First-principles data

| compound | symmetry | case | method | remark | result |
|---|---|---|---|---|---|
| YScGa | P4/nmm, no. 129 | Sm-on-Y substitution, 1 in every 8 substituted | HISS | doubtful: the cells may be in different spin or electronic states, so their differences needn't come from the stated change | average DOS within approximately ±0.4 eV of the Fermi level 0.463 states/eV per atom; total magnetic moment per cell 14.05 μ_B |
| Y$_2$Ni$_4$GeSb$_3$ | C222, no. 21 | Pd-on-Ni substitution (site 2 of 3), 1 in every 12 substituted | DFT (LDA) | - | average DOS within approximately ±0.4 eV of the Fermi level 0.450 states/eV per atom |
| Mg$_4$Rh$_3$Ni | R$\bar{3}$m, no. 166 | neutral vacancy on the Mg sublattice (next to 3 Ni and 5 Rh), 32-atom host supercell | DFT-r2SCAN | - | average DOS within approximately ±0.4 eV of the Fermi level 0.634 states/eV per atom |
| CrZn$_6$ | I4/mmm, no. 139 | In-on-Zn substitution (site 1 of 2), 1 in every 24 substituted | DFT (LDA) | - | average DOS within approximately ±0.4 eV of the Fermi level 0.540 states/eV per atom; spin polarization near E$_F$ -6.80 %; total magnetic moment per cell 0.395 μ_B; maximum spin magnetic moment on a single atom 0.624 μ_B |
| NiAuIn$_4$ | P4/mmm, no. 123 | - | GAM | - | average DOS within approximately ±0.4 eV of the Fermi level 0.393 states/eV per atom |
| Ti3TaWC5 | R3m | - | SOGGA11 | - | average DOS within approximately ±0.4 eV of the Fermi level 0.299 states/eV per atom |
| Ti$_3$Cu$_4$Si$_2$ | P$\bar{6}$2m, no. 189 | - | DFT-PBEsol | - | average DOS within approximately ±0.4 eV of the Fermi level 0.510 states/eV per atom |
| V$_3$Sn$_5$Ge | C2, no. 5 | - | BLYP | - | average DOS within approximately ±0.4 eV of the Fermi level 0.687 states/eV per atom; spin polarization near E$_F$ 8.85 %; maximum spin magnetic moment on a single atom 0.588 μ_B |
| SrIn$_6$Ga$_2$ | P4/mmm, no. 123 | - | SG4 | - | average DOS within approximately ±0.4 eV of the Fermi level 0.438 states/eV per atom |
| D0c Pt$_3$Al | - | Li-on-Al substitution, Li doping level: 25% | r2SCAN+SOC | - | average DOS within approximately ±0.4 eV of the Fermi level 0.641 states/eV per atom |
| Ba$_2$IrZnN | P4/mmm, no. 123 | Cu-on-Zn substitution, Cu doping level: 16.7% | DFT-r2SCAN | - | average DOS within approximately ±0.4 eV of the Fermi level 0.490 states/eV per atom |
| B2 Mn2 Y1 | I4/mmm | neutral manganese on the yttrium site, calculated in a cell of 25 atoms | r2SCAN+rVV10 | - | average DOS within approximately ±0.4 eV of the Fermi level 0.453 states/eV per atom; spin polarization near E$_F$ -9.86 %; total magnetic moment per cell 24.81 μ_B; maximum spin magnetic moment on a single atom 4.388 μ_B |
| Sc5Pd2Au | I4/mcm | Hf substituting for Sc (12-fold site), 1 in 20 | AM05 | - | average DOS within approximately ±0.4 eV of the Fermi level 1.203 states/eV per atom |
| ordered Sr$_{0.5}$Ca$_{0.5}$Ag$_2$Al$_2$ | Imma, no. 74 | - | BEEF-vdW | - | average DOS within approximately ±0.4 eV of the Fermi level 0.510 states/eV per atom |
| Ga$_3$N$_2$As | P3m1, no. 156 | neutral vacancy on the As sublattice (site 1 of 2), 36-atom host supercell | DFT (LDA) | - | average DOS within approximately ±0.4 eV of the Fermi level 0.072 states/eV per atom |
| Ti5Mo5Ge3Si3 | Cm | Mn substituting for Ti (next to 2 Ge, 2 Mo, 3 Si and 4 Ti), 1 in 10 | N12 | - | average DOS within approximately ±0.4 eV of the Fermi level 0.644 states/eV per atom; spin polarization near E$_F$ 2.91 %; total magnetic moment per cell 2.866 μ_B; maximum spin magnetic moment on a single atom 2.695 μ_B |
| CaCo$_3$V$_4$O$_{12}$ | Im$\bar{3}$, no. 204 | - | r2SCAN+rVV10 | - | average DOS within approximately ±0.4 eV of the Fermi level 0.427 states/eV per atom; spin polarization near E$_F$ 93.54 %; maximum spin magnetic moment on a single atom 2.435 μ_B |
| Sc$_2$InSe | P6$_3$/mmc, no. 194 | - | DFT-PBEsol | - | average DOS within approximately ±0.4 eV of the Fermi level 0.587 states/eV per atom |
| TiRh$_4$Zn$_2$Ge | P4/mmm, no. 123 | Pb-on-Ge substitution, 1 in every 4 substituted | r2SCAN+SOC | - | average DOS within approximately ±0.4 eV of the Fermi level 0.337 states/eV per atom |
| Mo$_3$SnS$_7$Te | P3m1, no. 156 | Cr-on-Mo substitution (site 1 of 3), 1 in every 9 substituted | N12 | - | average DOS within approximately ±0.4 eV of the Fermi level 0.150 states/eV per atom; total magnetic moment per cell 0.000 μ_B; maximum spin magnetic moment on a single atom 0.011 μ_B |
| Mg$_5$Y$_6$Bi | Immm, no. 71 | neutral vacancy on the Y sublattice (next to 1 Bi, 7 Mg and 6 Y), 24-atom host supercell | optB88-vdW | - | average DOS within approximately ±0.4 eV of the Fermi level 0.918 states/eV per atom |
| Ti2NbAl9 | C2/m | Ge substituting for Al (site 2 of 5), 1 in 27 | DFT-PBEsol | - | average DOS within approximately ±0.4 eV of the Fermi level 0.336 states/eV per atom |
| ordered CaMg$_{1.5}$Zn$_{0.5}$ | P6$_3$/mmc, no. 194 | neutral vacancy on the Mg sublattice, 36-atom host supercell | DFT-HSE06 | - | average DOS within approximately ±0.4 eV of the Fermi level 0.489 states/eV per atom |
| In12SnBi3 | P4/mmm | - | DFT (LDA) | doubtful | average DOS within approximately ±0.4 eV of the Fermi level 0.461 states/eV per atom |
| LaRu2Ga3 | P6/mmm | - | DFT-r2SCAN | - | average DOS within approximately ±0.4 eV of the Fermi level 0.749 states/eV per atom |
| La$_3$In$_4$Ge | I4/mcm, no. 140 | Sn-on-In substitution, 1 in every 16 substituted | r2SCAN+SOC | doubtful: the cells may differ in a second way, such as a distortion that only some of them made, so their differences needn't come from the stated change | average DOS within approximately ±0.4 eV of the Fermi level 0.594 states/eV per atom |
| Hf$_4$IrPd | P4/mcc, no. 124 | Pt-on-Pd substitution, 1 in every 4 substituted | DFT-PBEsol | - | average DOS within approximately ±0.4 eV of the Fermi level 1.115 states/eV per atom |
| SrZn$_2$Al$_6$ | P4/mmm, no. 123 | neutral Sr on the Al site (site 1 of 3), 36-atom host supercell | r2SCAN+SOC | - | average DOS within approximately ±0.4 eV of the Fermi level 0.385 states/eV per atom |
| CrFe2Ni9 | P4/mmm | - | DFT-PBEsol | - | average DOS within approximately ±0.4 eV of the Fermi level 1.023 states/eV per atom; spin polarization near E$_F$ -11.95 %; maximum spin magnetic moment on a single atom 2.942 μ_B |
| Mg3Pd2Ag3 | P-62m | - | r2SCAN+rVV10 | - | average DOS within approximately ±0.4 eV of the Fermi level 0.306 states/eV per atom |
| Cu$_2$Al$_3$ | P$\bar{3}$m1, no. 164 | Be-on-Cu substitution, 1 in every 12 substituted | DFT-r2SCAN | - | average DOS within approximately ±0.4 eV of the Fermi level 0.239 states/eV per atom |
| Mg4YCu | Cmmm | Pb substituting for Mg (site 2 of 6), 1 in 32 | r2SCAN+SOC | - | average DOS within approximately ±0.4 eV of the Fermi level 0.488 states/eV per atom |